Computed values

HSE06 hybrid DFT run on zirconium niobium aluminum carbide (Zr₃NbAl₂C₂) (P3m1) finished: mean density of states in a window of roughly ±0.2 eV centred on EF = 0.292 states/eV per atom
r2SCAN meta-GGA run on Co₂Ni₂Cu intermetallic, (101̄0)-oriented film, ~8 Å thick, indexed on the ordered crystal's axes, outermost Ni replaced by Ir finished: mean density of states in a window of roughly ±0.2 eV centred on EF = 0.748 states/eV per atom, spin polarization P close to the Fermi level = -57.23 %, largest on-site spin moment = 2.132 μB
r2SCAN+SOC run on La₂AgSn₂ intermetallic (P4/mbm), (1 0 0) facet, 15.2 Å thin film finished: mean density of states in a window of roughly ±0.2 eV centred on EF = 0.647 states/eV per atom
DFT-LDA run on scandium aluminum silicide (ScAl₂Si₂) (P3̄m1), (0001) facet, 12.3 Å thin film (remark: doubtful) finished: mean density of states in a window of roughly ±0.2 eV centred on EF = 0.456 states/eV per atom
r2SCAN+D3(BJ)-ATM run on zirconium vanadium antimonide (ZrVSb) (I4/mmm), (1 0 0) facet, 8.0 Å thin film finished: mean density of states in a window of roughly ±0.2 eV centred on EF = 0.659 states/eV per atom
HISS run on Y₆Ru₅Ag intermetallic, (001)-oriented film, ~7 Å thick ({110} of the parent cubic lattice), outermost Ru replaced by Os finished: mean density of states in a window of roughly ±0.2 eV centred on EF = 0.628 states/eV per atom
rev-vdW-DF2 run on YAg8 (I4/mmm), (110) surface, 12.4 Å film finished: mean density of states in a window of roughly ±0.2 eV centred on EF = 0.469 states/eV per atom
DFT (PBEsol) run on AgTeSe4 (P2/c), (110) surface, 11.9 Å film finished: mean density of states in a window of roughly ±0.2 eV centred on EF = 0.419 states/eV per atom